First-principles data

| compound | space group | case | method | result |
|---|---|---|---|---|
| chalcopyrite copper gallium diselenide(110) slab | I-42d | 7.9 Å thin film | GGA-PBEsol | mean nearest-neighbour distance 2.354 angstrom; height difference between the highest and lowest nuclei in the film 6.645 angstrom; minimum interatomic distance 2.305 angstrom |
| Bi2SSe2 | R-3m | ultrathin sheet, 3 ML | PBE+D3(BJ) | mean nearest-neighbour distance 2.875 angstrom; thickness excluding van der Waals radii 25.66 angstrom; average spacing between adjacent layers 9.414 angstrom |
| W3MoSi8 | Immm | (010) surface, 3.9 Å film | GGA-PBEsol | mean nearest-neighbour distance 2.494 angstrom; height difference between the highest and lowest nuclei in the film 2.469 angstrom; minimum interatomic distance 2.443 angstrom |
| Y3Ag2(100) slab | P4/mbm | 8.3 Å thin film | GGA-PBE | mean nearest-neighbour distance 2.979 angstrom; height difference between the highest and lowest nuclei in the film 6.225 angstrom; minimum interatomic distance 2.940 angstrom |
| HfGa2-type TiAl2(001) slab | - | 6.0 Å thin film | GGA-PBEsol | mean nearest-neighbour distance 2.722 angstrom; height difference between the highest and lowest nuclei in the film 4.184 angstrom; minimum interatomic distance 2.686 angstrom |
| NbMoS4 | Cm | ultrathin sheet, 3 ML | PBE+D3(BJ) | mean nearest-neighbour distance 2.418 angstrom; thickness excluding van der Waals radii 14.89 angstrom; average spacing between adjacent layers 5.869 angstrom |
| RePtS2Te2 | Imm2 | (110) surface, 10.2 Å film | GGA-PBEsol | mean nearest-neighbour distance 2.418 angstrom; height difference between the highest and lowest nuclei in the film 7.498 angstrom; minimum interatomic distance 2.223 angstrom |
| rocksalt vanadium carbide(001) slab | Fm-3m | 16.5 Å thin film | GGA-PBEsol | mean nearest-neighbour distance 2.022 angstrom; height difference between the highest and lowest nuclei in the film 14.56 angstrom; minimum interatomic distance 1.923 angstrom |
| Mg2ZnSi2(001) slab | P2/c | 6.7 Å thin film | GGA-PBEsol | mean nearest-neighbour distance 2.574 angstrom; height difference between the highest and lowest nuclei in the film 5.840 angstrom; minimum interatomic distance 2.467 angstrom |
| Pb3STe2(10-10) slab | P-3m1 | 11.7 Å thin film | GGA-PBE | mean nearest-neighbour distance 3.000 angstrom; height difference between the highest and lowest nuclei in the film 10.75 angstrom; minimum interatomic distance 2.798 angstrom |
| Fe2PtNi(110) slab | Pmmm | 8.6 Å thin film | GGA-PBE | mean nearest-neighbour distance 2.509 angstrom; height difference between the highest and lowest nuclei in the film 6.487 angstrom; minimum interatomic distance 2.460 angstrom |
| MoMn(100) slab | Cmmm | 9.3 Å thin film | GGA-PBE | mean nearest-neighbour distance 2.549 angstrom; height difference between the highest and lowest nuclei in the film 8.014 angstrom; minimum interatomic distance 2.462 angstrom |
| AsSbSeTe2 | R3m | ultrathin sheet, layer count 1 | PBE+D3(BJ) | mean nearest-neighbour distance 2.880 angstrom; thickness excluding van der Waals radii 6.846 angstrom; length of lattice vector a 4.043 angstrom |
| NiCu5(010) slab | C2/m | 3.6 Å thin film | GGA-PBE | mean nearest-neighbour distance 2.457 angstrom; height difference between the highest and lowest nuclei in the film 1.787 angstrom; minimum interatomic distance 2.448 angstrom |
| L11 NiCu(10-10) slab | - | 5.7 Å thin film | GGA-PBEsol | mean nearest-neighbour distance 2.408 angstrom; height difference between the highest and lowest nuclei in the film 4.787 angstrom; minimum interatomic distance 2.350 angstrom |
| IGZO(11-20) slab | R3m | 5.0 Å thin film | GGA-PBEsol | mean nearest-neighbour distance 1.935 angstrom; height difference between the highest and lowest nuclei in the film 3.554 angstrom; minimum interatomic distance 1.841 angstrom |
| MnP-type nickel monosilicide(100) slab | Pnma | 10.2 Å thin film | GGA-PBEsol | mean nearest-neighbour distance 2.262 angstrom; height difference between the highest and lowest nuclei in the film 9.265 angstrom; minimum interatomic distance 2.222 angstrom |
| CoNi2Si6 | Immm | (001) surface, 22.6 Å film | GGA-PBEsol | mean nearest-neighbour distance 2.297 angstrom; height difference between the highest and lowest nuclei in the film 20.81 angstrom; minimum interatomic distance 2.245 angstrom |
| graphite (carbon) | P63/mmc | ultrathin sheet, 2 ML | rVV10 | mean nearest-neighbour distance 1.427 angstrom; thickness excluding van der Waals radii 3.423 angstrom; average spacing between adjacent layers 3.423 angstrom |
| monoclinic InGaO3(100) slab | - | 19.1 Å thin film | GGA-PBEsol | mean nearest-neighbour distance 1.907 angstrom; height difference between the highest and lowest nuclei in the film 17.03 angstrom; minimum interatomic distance 1.822 angstrom |
| EuS | Fm-3m | (001) surface, 11.4 Å film | GGA-PBEsol | mean nearest-neighbour distance 2.821 angstrom; height difference between the highest and lowest nuclei in the film 8.664 angstrom; minimum interatomic distance 2.784 angstrom |
| InN | - | (110) film, about 11 Å thick, with Ga for the outermost In | GGA-PBEsol | mean nearest-neighbour distance 2.034 angstrom; thickness excluding van der Waals radii 8.425 angstrom; distance from a substituted site to the nearest host atom in the film 1.924 angstrom |
| AuSb2 | Pa-3 | (001) surface, 10.0 Å film | GGA-PBEsol | mean nearest-neighbour distance 2.708 angstrom; height difference between the highest and lowest nuclei in the film 8.072 angstrom; minimum interatomic distance 2.689 angstrom |
| Si2CGe(100) slab | Pmn21 | 8.2 Å thin film | GGA-PBEsol | mean nearest-neighbour distance 1.997 angstrom; height difference between the highest and lowest nuclei in the film 8.087 angstrom; minimum interatomic distance 1.787 angstrom |